Calculated properties

compound  symmetry  case  method  surface energy [J m⁻²]
cadmium telluride CdTe  No. 61  (010) face, 18.4 Å thick film  MACE-MPA-0 (machine-learned potential)  0.09
Nb7Fe6  R-3m  (10-11) surface, 4.2 Å film  DFT (PBEsol)  3.08